DFT results

HfO2 with the monoclinic P21/c structure, Sb acceptors on 18.8% of the cation sublattice, O-site vacancies (4.69%) providing charge compensation, cell and ions relaxed to zero stress, single Hf26Sb6O61 SQS cell; r2SCAN+rVV10 (remark: not checked against measurements); Hill bulk modulus: 175 GPa; Hill shear modulus: 77 GPa
Y-doped ferroelectric ZrO2 (Pca21, 6.25% cation substitution, 1.56% of O sites vacant for charge compensation) with dopants filling adjacent (001) cation planes one after another, supercell of Zr30Y2O63, σij = 0 for all components; HSE06 hybrid DFT (remark: not checked against measurements); Hill bulk modulus: 205 GPa; Hill shear modulus: 96 GPa
polar Pca2₁ phase of HfO2 with 3.12 cat.% Al and 3.12 cat.% Ta, cell and ions relaxed to zero stress, single Hf30AlTaO64 SQS cell; DFT-LDA (remark: not checked against measurements); Hill bulk modulus: 231 GPa; Hill shear modulus: 117 GPa
Pca2_1 ZrO2:(La,Ga) with 3.12% La and 3.12% Ga on the cation sublattice and 1.56% charge-compensating V_O on the O sublattice, cell and ions relaxed to zero stress, single Zr30LaGaO63 SQS cell; r2SCAN meta-GGA (remark: not checked against measurements); Hill bulk modulus: 187 GPa; Hill shear modulus: 98 GPa
HfO2 doped with 12.5% W (cation-site basis) in the polar orthorhombic Pca2_1 phase, with 6.25% cation vacancies (cation-site basis) as charge compensation, cell and ions relaxed to zero stress, single Hf26W4O64 SQS cell; DFT-LDA (remark: not checked against measurements; uncertain, as one strain is very soft); Hill bulk modulus: 165 GPa; Hill shear modulus: 92 GPa
monoclinic (P21/c) HfO2 with Y on 6.25% of the cation sites, compensating vacancies on 1.56% of the O sites and uncompensated vacancies on 3.12% of the O sites, stress-free, one quasi-random Hf30Y2O61 cell; r2SCAN+rVV10 (remark: not checked against measurements); Hill bulk modulus: 171 GPa; Hill shear modulus: 95 GPa
monoclinic HfO2, space group P21/c, with Sc on 9.38% and P on 9.38% of cation sites, cell and ions relaxed to zero stress, single Hf26Sc3P3O64 SQS cell; r2SCAN+rVV10 (remark: not checked against measurements); Hill bulk modulus: 183 GPa; Hill shear modulus: 81 GPa
monoclinic Hf0.5Zr0.5O2, space group P21/c, with Gd on 12.5% and Ta on 12.5% of cation sites, cell and ions relaxed to zero stress, single Hf12Zr12Gd4Ta4O64 SQS cell; r2SCAN+rVV10 (remark: not checked against measurements); Hill bulk modulus: 157 GPa; Hill shear modulus: 92 GPa
monoclinic Hf0.5Zr0.5O2, space group P21/c, with Gd on 3.12% and Ta on 3.12% of cation sites, cell and ions relaxed to zero stress, single Hf15Zr15GdTaO64 SQS cell; r2SCAN+rVV10 (remark: not checked against measurements); Hill bulk modulus: 174 GPa; Hill shear modulus: 97 GPa
Hf0.5Zr0.5O2 doped with 12.5% W (cation-site basis) in the polar orthorhombic Pca2_1 phase, with 6.25% cation vacancies (cation-site basis) as charge compensation, cell and ions relaxed to zero stress, single Zr14Hf12W4O64 SQS cell; HSE06 hybrid DFT (remark: not checked against measurements; the polar phase is strongly distorted; uncertain, as one strain is very soft); Hill bulk modulus: 94 GPa; Hill shear modulus: 50 GPa
polar Pca2₁ phase of HfO2 with 3.12 cat.% La and 3.12 cat.% Nb, cell and ions relaxed to zero stress, single Hf30LaNbO64 SQS cell; r2SCAN meta-GGA (remark: not checked against measurements); Hill bulk modulus: 210 GPa; Hill shear modulus: 112 GPa
Pca2_1 ZrO2:(La,Y) with 3.12% La and 3.12% Y on the cation sublattice and 1.56% charge-compensating V_O on the O sublattice, cell and ions relaxed to zero stress, single Zr30LaYO63 SQS cell; DFT-LDA (remark: not checked against measurements); Hill bulk modulus: 211 GPa; Hill shear modulus: 101 GPa
polar orthorhombic (Pca21) Hf0.5Zr0.5O2 with Ga on 12.5% of the cation sites and Nb on 12.5% of the cation sites, stress-free, one quasi-random Hf12Zr12Ga4Nb4O64 cell; DFT-LDA (remark: not checked against measurements; uncertain, as one strain is very soft); Hill bulk modulus: 194 GPa; Hill shear modulus: 96 GPa
tetragonal P42/nmc ZrO2 with C substituting 6.25% of the cations, cell and ions relaxed to zero stress, single Zr30C2O64 SQS cell; r2SCAN+rVV10 (remark: not checked against measurements; the tetragonal cell is distorted, and is tetragonal only on average); Hill bulk modulus: 179 GPa; Hill shear modulus: 59 GPa
Hf0.5Zr0.5O2 doped with 12.5% Mo (cation-site basis) in the polar orthorhombic Pca2_1 phase, with 6.25% cation vacancies (cation-site basis) as charge compensation, cell and ions relaxed to zero stress, single Zr14Hf12Mo4O64 SQS cell; DFT (PBEsol) (remark: not checked against measurements; uncertain, as one strain is very soft); Hill bulk modulus: 138 GPa; Hill shear modulus: 55 GPa
polar Pca2₁ phase of HfO2 with 12.5 cat.% Y and 12.5 cat.% Nb, cell and ions relaxed to zero stress, single Hf24Y4Nb4O64 SQS cell; r2SCAN meta-GGA (remark: not checked against measurements); Hill bulk modulus: 191 GPa; Hill shear modulus: 105 GPa
monoclinic ZrO2, space group P21/c, with Al on 12.5% and Nb on 12.5% of cation sites, cell and ions relaxed to zero stress, single Zr24Al4Nb4O64 SQS cell; r2SCAN+rVV10 (remark: not checked against measurements); Hill bulk modulus: 191 GPa; Hill shear modulus: 82 GPa
P42/nmc tetragonal ZrO2 containing 6.25% lanthanum and 6.25% tantalum on the metal sites, cell and ions relaxed to zero stress, single Zr28La2Ta2O64 SQS cell; r2SCAN+rVV10 (remark: not checked against measurements); Hill bulk modulus: 180 GPa; Hill shear modulus: 60 GPa
Sc-doped tetragonal (P42/nmc) HfO2 with Sc on 12.5% of cation sites and compensating vacancies on 3.12% of O sites, cell and ions relaxed to zero stress, single Hf28Sc4O62 SQS cell; r2SCAN+rVV10 (remark: not checked against measurements; the tetragonal cell is distorted, and is tetragonal only on average); Hill bulk modulus: 180 GPa; Hill shear modulus: 71 GPa
P42/nmc tetragonal ZrO2 containing 3.12% calcium and 6.25% tantalum on the metal sites, cell and ions relaxed to zero stress, single Zr29Ta2CaO64 SQS cell; r2SCAN+rVV10 (remark: not checked against measurements); Hill bulk modulus: 184 GPa; Hill shear modulus: 60 GPa
polar Pca2₁ phase of Hf0.5Zr0.5O2 with 6.25 cat.% Sc and 6.25 cat.% Ta, cell and ions relaxed to zero stress, single Hf14Zr14Sc2Ta2O64 SQS cell; DFT (PBEsol) (remark: not checked against measurements); Hill bulk modulus: 210 GPa; Hill shear modulus: 107 GPa
polar o-HfO2 co-doped with cation-site Ta (6.25%) and anion-site N (3.12%), cell and ions relaxed to zero stress, single Hf30Ta2O62N2 SQS cell; r2SCAN+rVV10 (remark: not checked against measurements); Hill bulk modulus: 229 GPa; Hill shear modulus: 121 GPa
polar orthorhombic (Pca21) HfO2 with In on 3.12% of the cation sites and Ta on 3.12% of the cation sites, stress-free, one quasi-random Hf30InTaO64 cell; HSE06 hybrid DFT (remark: not checked against measurements); Hill bulk modulus: 215 GPa; Hill shear modulus: 116 GPa
polar Pca2₁ phase of ZrO2 with 6.25 cat.% Al and 3.12 cat.% W, cell and ions relaxed to zero stress, single Zr29Al2WO64 SQS cell; HSE06 hybrid DFT (remark: not checked against measurements; uncertain, as one strain is very soft); Hill bulk modulus: 170 GPa; Hill shear modulus: 80 GPa